Simulation summary

HSE06 (relaxed in HSE06) gives chlorine substituting for oxygen in amorphous InGaZnO4 with a low density of 4.75 g/cm³ (at an O site originally bonded to Ga at 1.82 Å, In at 2.06 Å, In at 2.11 Å, Fermi level at the conduction band minimum, against ½Cl2 and ½O2) (remark: a learned potential made the glass; not checked against measurements; one site in one model; a lower form of another sort isn't counted) a formation energy (charge +1) of 2.25 eV. RPBE//rev-vdW-DF2 predicts that the COH adsorbate on the Al/Co-terminated CoAl(110) facet (remark: the same calculation in rev-vdW-DF2 missed its lab check) has a formation energy (against CH4(g), H2O(g) and H2(g)) of 1.57 eV. r2SCAN predicts that Cl on O's site in amorphous In-Ga oxide (In:Ga = 2:1) (at an O site originally bonded to In at 2.16 Å, In at 2.17 Å, In at 2.25 Å, In at 2.30 Å, Fermi level at the conduction band minimum, against ½Cl2 and ½O2) (remark: a learned potential made the glass; not checked against measurements; one site in one model; may include the glass's own relaxation) has a formation energy (charge +1) of 1.68 eV. optB88-vdW//rev-vdW-DF2 gives Me-amd adsorbed on Ni(111) (Me-amd: N,N'-dimethylacetamidinate) (remark: the same calculation in rev-vdW-DF2 missed its lab check) a formation energy (against CH4(g), NH3(g) and H2(g)) of 3.05 eV. r2SCAN+rVV10//rev-vdW-DF2 predicts that CH* on the Ni-terminated δ-Ni2Si(100) surface (axes b < a < c) (remark: the same calculation in rev-vdW-DF2 missed its lab check) has a formation energy (against CH4(g) and H2(g)) of 1.61 eV. optB88-vdW//rev-vdW-DF2 gives atomic Ru adsorbed on Ru(0001) precovered with 7.9 SiF per nm² (1.02 nm² cell) (remark: the same calculation in rev-vdW-DF2 missed its lab check on clean surfaces; the layer has a lower arrangement that the search missed; the search may have missed a lower arrangement of the layer) a formation energy (against Ru(s)) of 0.76 eV and a change in adsorption energy from the clean surface (positive if weaker) of -0.49 eV. r2SCAN+rVV10//rev-vdW-DF2 gives the CH3CH(CH3)NCHCNCH(CH3)CH3 adsorbate on the Co/Si-terminated CoSi(100) facet (remark: the same calculation in rev-vdW-DF2 missed its lab check; the slab's lower magnetic state isn't used) a formation energy (against CH4(g), NH3(g) and H2(g)) of 6.23 eV. rev-vdW-DF2 predicts that the AlHI adsorbate on the Al/Rh-terminated RhAl(110) facet (remark: this method missed its lab check; a bond is so stretched that an adsorbate may be little more than its pieces) has a formation energy (against Al(s) and HI(g)) of -2.96 eV.